Calculated properties

formula, case, method, remark, mean nearest-neighbor distance of Nb [Å], shortest nearest-neighbor distance of Nb [Å], longest nearest-neighbor distance of Nb [Å], displacement of Nb from the lattice site [Å], magnetic moment per dopant [μB], mean nearest-neighbor distance of the replaced atom in the undoped host [Å]
MgZnO2 (Pmc21) with Nb on 3.12% of the Mg sites (6.6×10²⁰ cm⁻³), "ordered alloy, periodic array of neutral dopants, at the undoped r2SCAN lattice, site symmetry m", r²SCAN, not checked against measurements, 2.062, 2.025, 2.169, 0.35, 2.01, 1.964